First-principles data

V₂Co₉Al (P4/mmm, no. 123)
functional: r2SCAN
mean Bader charge (V): 1.08 e
mean Bader charge (Co): -0.46 e
mean Bader charge (Al): 1.99 e

InMo4O6 (P4/mbm)
functional: HSE06
computed band gap: 0.00 eV

Y₃Mg₃Pd₂Pt (P-62m, no. 189)
functional: r2SCAN
formation energy: -0.79 eV/atom

Ba(SeH)I (C2/m, no. 12)
functional: r2SCAN+rVV10
electron effective mass: 0.93 m_e

K₃NaFeCl₆ (C2/c, no. 15)
functional: r2SCAN+U+rVV10
electron density of states mass: 18 m_e
effective density of conduction states at 300 K: 2e+21 per cm³
distance to the next conduction band of its spin: 0.18 eV
hole density of states mass: 21 m_e
effective density of valence states at 300 K: 2.3e+21 per cm³
distance to the next valence band of its spin: 0.65 eV

Ba3CeHf2O9 (P-3m1)
functional: r2SCAN
computed least direct gap with spin-orbit coupling: 2.60 eV

KI4Br (P-1)
functional: r2SCAN+rVV10
computed band gap: 1.77 eV

Ti2FeCu (P4/mmm)
functional: r2SCAN
volume: 13.9 Å³/atom

Ba₂PdNbO₆ (Fm-3m, no. 225)
functional: r2SCAN
nearest neighbours (Nb–O): 1.98 Å
nearest neighbours (Pd–O): 2.11 Å
nearest neighbours (Ba–O): 2.90 Å

C₁₂H₂₀Ca₂CuN₆O₂₂ (P-1, no. 2)
functional: r2SCAN+rVV10
energy above hull: 253 meV/atom
cohesive energy: 4.69 eV/atom
density: 2.10 g/cm³

Cs₂Li₂VTe₄ (C222, no. 21)
functional: r2SCAN+rVV10
formation energy: -1.02 eV/atom

Hf₄GeC₂As (P-6m2, no. 187)
functional: r2SCAN
mean Bader basin volume (Hf): 12.8 Å³
mean Bader basin volume (Ge): 24.0 Å³
mean Bader basin volume (C): 14.5 Å³
mean Bader basin volume (As): 22.3 Å³

Ca₂IrAuN (P4/mmm, no. 123)
functional: r2SCAN
shear modulus: 48.2 GPa
Young's modulus: 123 GPa
Poisson ratio: 0.28
density: 8.42 g/cm³
hydrostatic bulk modulus: 79.6 GPa
universal anisotropy index: 2.4

Ba₃GaN₃ (P6₃/m, no. 176)
functional: r2SCAN
electrons per atom (filled shells, Ba 5p): 5.9
band centre from the valence band top (filled shells, Ba 5p): -12.29 eV
electrons per atom (filled shells, Ga 4s): 1.0
band centre from the valence band top (filled shells, Ga 4s): -7.39 eV
electrons per atom (filled shells, Ga 4p): 1.3
band centre from the valence band top (filled shells, Ga 4p): -2.32 eV

SrNiSi (P2₁/c, no. 14)
functional: r2SCAN
elastic constant (C44): 34.8 GPa
elastic constant (C55): 33.7 GPa
elastic constant (C66): 34.7 GPa
elastic constant (C15): -2.0 GPa
elastic constant (C25): 8.0 GPa
elastic constant (C35): -9.6 GPa

YMg₃Pt₂ (Pmc2₁, no. 26)
functional: r2SCAN
width of hyperbolic range: 0.00 eV
mean interband ε2 from 800 to 2500 nm: 39

Ra₄Cu₂Sc₂O₉ (Fmmm, no. 69)
functional: r2SCAN+U
electrons per atom (filled shells, Cu 3d): 9.3
band centre from the valence band top (filled shells, Cu 3d): -3.70 eV
electrons per atom (filled shells, Sc 3d): 1.3
band centre from the valence band top (filled shells, Sc 3d): -2.11 eV
electrons per atom (filled shells, O 2p): 5.2
band centre from the valence band top (filled shells, O 2p): -1.69 eV

Hf₃Zr₃GeSb₂ (P-62m, no. 189)
functional: r2SCAN
formation energy: -0.75 eV/atom

RhZn₃ (Pmmn, no. 59)
functional: r2SCAN
mean Bader charge (Rh): -0.76 e
mean Bader charge (Zn): 0.25 e

Ba₄Ir (Cmmm, no. 65)
functional: r2SCAN+rVV10
remark: metallic, and in good metals electrons carry most of the heat
bulk over shear modulus: 2.29
longitudinal sound speed: 1.92 km/s
transverse sound speed: 1.01 km/s
mean sound speed: 1.13 km/s
Debye temperature: 90 K
minimum lattice thermal conductivity: 0.16 W/(m K)

Y6MnSn2S14 (P3)
functional: r2SCAN
hole mass (in the ab plane): 25 m_e

Cu₂MnSnTe₂Se₂ (C2, no. 5)
functional: r2SCAN + spin-orbit coupling
magnetic anisotropy constant: 0.13 MJ/m³
magnetic anisotropy energy: 0.17 meV per magnetic atom

Rb₄AuOBr (I4mm, no. 107)
functional: r2SCAN+rVV10
electron density of states mass: 2.7 m_e
effective density of conduction states at 300 K: 1.1e+20 per cm³
distance to the next conduction band: 1.12 eV
hole mass: 1.4 m_e
hole density of states mass: 6.6 m_e
effective density of valence states at 300 K: 4.3e+20 per cm³

K2TcI2Cl4 (C2/m)
functional: HSE06
computed band gap: 2.52 eV